{"compound": "TaIrGe", "space_group": "I4mm", "method": "GGA-PBE", "enthalpy of formation [eV/atom]": -0.30}
{"compound": "RbRu2P2", "space_group": "I4/mmm", "method": "r²SCAN", "intrinsic resistivity at 300 K [μΩ-cm]": 22.7}
{"compound": "SrPd2As2", "space_group": "I4/mmm", "method": "r²SCAN", "rigidity modulus [GPa]": 38, "modulus of elasticity in tension [GPa]": 99}
{"compound": "BaLaIn2", "space_group": "Cmmm", "method": "isotropic Eliashberg theory in PBEsol", "isotropic Eliashberg Tc [K]": 1.2}
{"compound": "Ni4P3S5", "space_group": "R3", "method": "r²SCAN", "integrated solar absorptance A_sol of an optically flat surface [%]": 53, "visible light transmittance of a film 200 nm thick [%]": 0.0, "power reflection coefficient at 633 nm [%]": 40, "localized surface plasmon resonance quality factor −ε1/ε2 at 633 nm": 0.00, "absolute reflectance anisotropy between polarizations at 633 nm [points]": 7}
{"compound": "SrMgGa3", "space_group": "I-4m2", "method": "r²SCAN", "enthalpy of formation [eV/atom]": -0.46}
{"compound": "Na2ZnNCl", "space_group": "P4/mmm", "method": "r²SCAN+rVV10", "enthalpy of formation [eV/atom]": -0.86}
{"compound": "HgCd(CO3)2", "space_group": "P2", "method": "r²SCAN", "calculated density [g/cc]": 5.96, "E_hull (compound itself excluded from the hull) [meV atom⁻¹]": 22, "crystal binding energy relative to isolated atoms [eV/atom]": 4.62}